## SnPtS$_2$Se$_2$ (Pm)
PBE+D3(BJ) results
heat of formation: -0.45 eV atom⁻¹

## Rb$_6$GaAlO$_6$ (Cm)
PBE+D3 results
remark: doubtful: it includes the strain energy of another functional's geometry
heat of formation: -1.83 eV atom⁻¹

## Pd$_2$Au$_3$Bi$_2$Si$_3$ (P2/m)
PBE results
remark: doubtful: it includes the strain energy of another functional's geometry
heat of formation: -0.02 eV atom⁻¹

## AuCuIn$_8$ (C222)
PBE results
remark: doubtful: it includes the strain energy of another functional's geometry
heat of formation: 0.01 eV atom⁻¹

## Zn$_2$N (R$\bar{3}$m)
r2SCAN+D3(BJ) results
remark: doubtful: it includes the strain energy of another functional's geometry
heat of formation: 0.27 eV atom⁻¹

## SrPbZrRuO$_6$ (I$\bar{4}$)
PBEsol results
heat of formation: -2.25 eV atom⁻¹

## Ti$_2$TaCo$_6$Al$_3$ (Pmm2)
PBEsol results
heat of formation: -0.36 eV atom⁻¹

## MgAg$_5$VO$_6$ (P$\bar{3}$1c)
PBE+U results
heat of formation: -1.26 eV atom⁻¹